[r2SCAN+rVV10] hydroxylated (101) surface of α-cristobalite SiO2, 4.9 OH nm⁻², all single silanols, reaction O-Hf(NEtMe)3* + AcOH → O-Hf(NEtMe)2(OAc)* + HNEtMe (co-reactant's ligand exchange; following O-H* + Hf(NEtMe)4 → O-Hf(NEtMe)3* + HNEtMe; the grafted Hf is bonded to one O and one OH of the surface), in-plane supercell area 1.63 nm²: zero-point correction to the adsorption energy before reaction = 0.04 eV
[r2SCAN+rVV10] otherwise clean AlAs(110), reaction AsH2C(CH3)3(g) + Cl* → AsHC(CH3)3* + HCl(g) (exchange with a surface group; the molecule's H atom bonds to the surface group's Cl atom, and the rest of the molecule stays on the surface) at a surface Al atom, a neighbouring As bears H, 1.36 nm² cell: zero-point correction to the adsorption energy before reaction = 0.02 eV, zero-point correction to the reaction energy (from the separated reactants to the separated products) = -0.07 eV
[r2SCAN+rVV10] adsorbate-free Y2O3(111) (bixbyite), ligand transfer O* + CF4 → O-CF3* + F*, which hands F to a top Y atom (originally bonded to 5 O), 1.94 nm² slab cell: zero-point correction to the adsorption energy before reaction = 0.02 eV
[r2SCAN+rVV10] (110) facet of CuCl, ligand transfer Cl* + CH3COOH → CH3COO* + HCl, which hands CH3COO to a top Cu atom (originally bonded to 3 Cl), 1.60 nm² slab cell (remark: the whole slab distorted, so it may not be the real surface): zero-point correction to the adsorption energy before reaction = 0.02 eV
[r2SCAN+rVV10] fluorinated anatase TiO2(001), with 4.7 terminal F per nm², etch step *TiF + HF(g) → *TiF-F + H (on 1 O) (HF splitting its H-F bond), 1.28 nm² cell: zero-point correction to the adsorption energy before reaction = 0.06 eV, zero-point correction to the reaction energy (from the separated reactants to the product) = 0.07 eV
[r2SCAN+rVV10] rebonded SB steps on clean Si(001)-(2×1), reaction C2H2(g) → C2H2* (addition to dangling bonds; one C atom bonds to each site) at two neighbouring rebonded atoms at a step's foot (bare Si and bare Si), in-plane supercell area 4.73 nm² (remark: a structure isn't fully relaxed; the steps were kept buckled, though a level form with spins is lower in some methods; the surface has already gained unpaired spins): zero-point correction to the adsorption energy before reaction = 0.14 eV
[r2SCAN+rVV10] unpassivated Ge(100) p(2×2) surface with buckled dimers, reaction AlMe3 → AlMe2* + Me* (dissociative adsorption), in-plane supercell area 1.28 nm² (remark: a more strongly bound state lies off this path): zero-point correction to the adsorption energy before reaction = 0.04 eV
[r2SCAN+rVV10] hydroxylated wurtzite ZnO(0001) with 5.6×10¹⁴ cm⁻² bridging OH groups, reaction O-H* + ZrCl4 → O-ZrCl3* + HCl (first ligand exchange), in-plane supercell area 1.08 nm² (remark: a more strongly bound state lies off this path; the polar slab has an unscreened field): zero-point correction to the adsorption energy before reaction = 0.06 eV
[r2SCAN+rVV10] pristine MgO(100) surface, ligand transfer O* + COCl2 → O-COCl* + Cl*, which hands Cl to a top Mg atom (originally bonded to 5 O), 1.41 nm² slab cell: zero-point correction to the adsorption energy before reaction = 0.01 eV, zero-point correction to the reaction energy (from the separated reactants to the product) = 0.05 eV
[r2SCAN+rVV10] hydroxylated α-Al2O3(0001) (15.3 bridging OH nm⁻²), reaction O-H* + ZrBr4 → O-ZrBr3* + HBr (first ligand exchange), A_cell = 1.37 nm²: zero-point correction to the adsorption energy before reaction = 0.02 eV, zero-point correction to the reaction energy (from the separated reactants to the separated products) = -0.15 eV
[r2SCAN+rVV10] (0001) facet of LaF3, ligand transfer F* + BCl3 → Cl* + BFCl2, which hands Cl to a top La atom (originally bonded to 9 F; already with 1 Cl in place of as many F), 1.33 nm² slab cell: zero-point correction to the adsorption energy before reaction = 0.03 eV
[r2SCAN+rVV10] hexagonal La2O3(0001) hydroxylated to 10.0 OH/nm², reaction OH* + tBuOH → OtBu* + H2O (surface group's replacement), in-plane supercell area 1.20 nm²: zero-point correction to the adsorption energy before reaction = 0.02 eV